Simulation summary

At the PBE level, a (100)-oriented Hf3Ge2 surface (P4/mbm) (3.6 Å thick layer) shows a surface energy per unit area of 2.1 J m-2.
At the PBEsol level, a (0001)-oriented dhcp Co surface (P6_3/mmc) (9.9 Å thick layer) shows a surface energy per unit area of 2.5 J m-2. As measured, Co (phase not stated) has a mean surface energy of 1.95 J/m² (at melting point).
According to r2SCAN, a (100)-oriented Ga3As2P surface (I-4m2) (6.0 Å thick layer) has a surface energy per unit area of 0.8 J m-2.
According to LDA, a (11-20)-oriented TlBaSiH surface (P3m1) (6.8 Å thick layer) (remark: doubtful: it includes the strain energy of another functional's geometry) has a surface energy per unit area of 0.8 J m-2.
At the PBE level, the (11-20) surface of NaBiF4 (R-3m) (8.2 Å film) shows a surface energy per unit area of 0.2 J m-2.
At the PBEsol level, a (10-10)-oriented GaN surface (5.5 Å thick layer) shows a surface energy per unit area of 1.6 J m-2.
At the PBE level, a (110)-oriented half-Heusler PtMnSb surface (11.0 Å thick layer) shows a surface energy per unit area of 1.0 J m-2.
According to LDA, a (110)-oriented alpha-MoB surface (6.5 Å thick layer) has a surface energy per unit area of 3.2 J m-2.
At the r2SCAN+rVV10 level, a (110)-oriented TaHfB2 surface (P4/mmm) (9.3 Å thick layer) (remark: doubtful: it includes the strain energy of another functional's geometry) shows a surface energy per unit area of 2.5 J m-2.
According to r2SCAN, the (100) surface of Hf3ZrTi2N6 (C2/m) (9.4 Å film) has a surface energy per unit area of 2.9 J m-2.
According to PBE, a (110)-oriented zinc-blende FeN surface (7.5 Å thick layer) (remark: doubtful) has a surface energy per unit area of 1.4 J m-2.
According to MACE-MPA-0 (machine-learned potential), a (010)-oriented Ni2GeSi surface (Pmn2_1) (10.7 Å thick layer) has a surface energy per unit area of 1.5 J m-2.
According to PBE, a (100)-oriented CdMg5O6 surface (C2/m) (9.2 Å thick layer) has a surface energy per unit area of 2.2 J m-2.
According to PBEsol, a (10-10)-oriented hexagonal close-packed Ni surface (8.5 Å thick layer) has a surface energy per unit area of 2.3 J m-2. Experiment gives Ni (Fm-3m) a mean surface energy of 1.9 J/m² (solid-vapour, near melting point).
At the PBEsol level, a (100)-oriented CoFe3 surface (Pmma) (5.9 Å thick layer) shows a surface energy per unit area of 2.8 J m-2.
At the PBEsol level, a (110)-oriented orthorhombic SnS surface (Pnma) (9.5 Å thick layer) (remark: doubtful: it includes the strain energy of another functional's geometry) shows a surface energy per unit area of 0.5 J m-2.
According to MEAM (force field), the (11-20) surface of CoCu (P-6m2) (3.7 Å film) has a surface energy per unit area of 1.7 J m-2.
According to LDA, the (100) surface of Cu2Sb-type MnAlGe (P4/nmm) (5.8 Å film) (remark: doubtful: it includes the strain energy of another functional's geometry) has a surface energy per unit area of 1.9 J m-2.
According to PBE, the (110) facet of rutile (TiO2) (16.2 Å thick layer) (remark: doubtful: it includes the strain energy of another functional's geometry) has a surface energy per unit area of 0.5 J m-2. When TiO2 (rutile, P42/mnm) is measured, the mean surface energy is 2.2 J/m² (calorimetry).
According to LDA, a (11-20)-oriented B3PAsSb surface (P3m1) (5.1 Å thick layer) has a surface energy per unit area of 1.6 J m-2.
At the PET-OMat-S (machine-learned potential) level, a (010)-oriented SnGeSTe surface (Cm) (8.4 Å thick layer) shows a surface energy per unit area of 0.2 J m-2.
According to LDA, a (100)-oriented VTa surface (Cmmm) (6.4 Å thick layer) (remark: doubtful: it includes the strain energy of another functional's geometry) has a surface energy per unit area of 3.0 J m-2.
According to rev-vdW-DF2, a (100)-oriented Al2In3As2Sb3 surface (Imm2) (8.9 Å thick layer) (remark: doubtful: it includes the strain energy of another functional's geometry) has a surface energy per unit area of 0.5 J m-2.
At the PBE level, the (010) surface of Ti5VC6 (C2/m) (9.0 Å film) (remark: doubtful: it includes the strain energy of another functional's geometry) shows a surface energy per unit area of 3.7 J m-2.
According to PBEsol, the (11-20) surface of PtCuAl4 (R-3m) (4.1 Å film) has a surface energy per unit area of 1.5 J m-2.
At the r2SCAN level, a (100)-oriented K2NiF4-type CdRb2Cl4 surface (5.2 Å thick layer) (remark: doubtful: it includes the strain energy of another functional's geometry) shows a surface energy per unit area of 0.2 J m-2.
According to PBE, a (010)-oriented AlIn2N3 surface (Imm2) (10.2 Å thick layer) (remark: doubtful: it includes the strain energy of another functional's geometry) has a surface energy per unit area of 1.5 J m-2.
According to PBEsol, a (11-20)-oriented wurtzite AlAs surface (8.0 Å thick layer) has a surface energy per unit area of 0.7 J m-2.
According to LDA, a (010)-oriented NbAlO4 surface (Cmmm) (9.7 Å thick layer) has a surface energy per unit area of 0.7 J m-2.
According to PBE, a (11-20)-oriented GeSiC2 surface (R3m) (6.3 Å thick layer) (remark: doubtful: it includes the strain energy of another functional's geometry) has a surface energy per unit area of 1.7 J m-2.
According to PET-OMat-S+D3(BJ) (machine-learned potential), a (0001)-oriented hexagonal Gd2O3 surface (P-3m1) (11.7 Å thick layer) has a surface energy per unit area of 1.1 J m-2.
At the LDA level, a (0001)-oriented Mo2P2O surface (R-3m) (6.2 Å thick layer) shows a surface energy per unit area of 1.3 J m-2.